Computed values

GGA-PBEsol gives Co in Fm-3m (no spin) a D(E) averaged from about 0.4 eV below to about 0.4 eV above EF of 2.163 states/eV per atom and a total energy with respect to the ferromagnetically initialised solution of 129.4 meV per Co atom. PBE+D3 gives In₃Al₃N₄As₂ in P3m1, no. 156 a D(E) averaged from about 0.4 eV below to about 0.4 eV above EF of 0.247 states/eV per atom. GGA-PBE predicts that LaAl₂B in P6₂22, no. 180 (-1% axial strain in the [112̄0] direction) has a D(E) averaged from about 0.4 eV below to about 0.4 eV above EF of 0.482 states/eV per atom, an E(ε) − E(0) of 0.630 meV/atom and a uniaxial stress (tension positive) of -1.015 GPa. rev-vdW-DF2 gives SiMo₄Ge₇ in Pm, no. 6 (biaxial ε∥ = +0.5%, (001) plane) a D(E) averaged from about 0.4 eV below to about 0.4 eV above EF of 0.151 states/eV per atom, an E(ε) − E(0) of 0.794 meV/atom and a half-trace of the in-plane stress tensor (compression negative) of 1.564 GPa. GGA-PBEsol gives Hf4Ti3N7 in C2/m (+1% uniaxial strain along [010]) a D(E) averaged from about 0.4 eV below to about 0.4 eV above EF of 0.373 states/eV per atom, an E(ε) − E(0) of 1.385 meV/atom and a uniaxial stress (tension positive) of 3.982 GPa. GGA-PBE predicts that RhIr₅Al₆ in P4/mmm, no. 123 (remark: doubtful) has a D(E) averaged from about 0.4 eV below to about 0.4 eV above EF of 0.255 states/eV per atom. GGA-PBEsol gives GeSiCSn in P3m1, no. 156 (at 16 GPa) a D(E) averaged from about 0.4 eV below to about 0.4 eV above EF of 0.239 states/eV per atom. GGA-PBEsol predicts that Ti₃C₂Ge MAX phase (biaxial ε∥ = -1.5%, (0001) plane) has a D(E) averaged from about 0.4 eV below to about 0.4 eV above EF of 0.306 states/eV per atom, an E(ε) − E(0) of 7.410 meV/atom and a half-trace of the in-plane stress tensor (compression negative) of -6.655 GPa. GGA-PBEsol predicts that PdSeS in Pca21 (remark: doubtful) has a D(E) averaged from about 0.4 eV below to about 0.4 eV above EF of 0.203 states/eV per atom. revPBE gives hexagonal Mg₂Ni ((101̄0)-plane biaxial strain: +2.4%, cell clamped out of plane) a D(E) averaged from about 0.4 eV below to about 0.4 eV above EF of 0.543 states/eV per atom. PBE+D3(BJ) gives W₂NbVS₈ in Pmm2, no. 25 (remark: doubtful) a D(E) averaged from about 0.4 eV below to about 0.4 eV above EF of 0.438 states/eV per atom. GGA-PBEsol predicts that AlB2P3 in R32 has a D(E) averaged from about 0.4 eV below to about 0.4 eV above EF of 0.311 states/eV per atom.